Simulation summary

- thermal ALD of MoSi2 films on a (10-11)-oriented, Si-terminated hexagonal MoSi2 substrate by successive exposures to MoF6 and SiH2I2, doses: 10 Pa for 2 s then 100 Pa for 10 s, with 5 s purges: a mean-field microkinetic model on optB88-vdW//rev-vdW-DF2 (worse than guessing on published processes) (remark: this model missed its lab check; some by-products' volatility is assumed; saturation is unsure, as dense layers rebuild the surface; a dose's limit may be the assumed depth at some temperatures) minimum ALD-window substrate temperature (50–400 °C scanned) 350 °C, maximum deposition temperature within the ALD window, scanned from 50 to 400 °C 400 °C
- thermal ALD of Ir on Ir(211) from Ir(acac)3, then NH3, doses: 10 Pa for 2 s then 100 Pa for 10 s, with 5 s purges, acac: acetylacetonate: a mean-field microkinetic model on r2SCAN+rVV10//rev-vdW-DF2 (worse than guessing on published processes) (remark: this model missed its lab check; every site acts as a step edge in the model; the model has no sink for the precursor's carbon, so any that stays limits growth) minimum ALD-window substrate temperature (50–400 °C scanned) 300 °C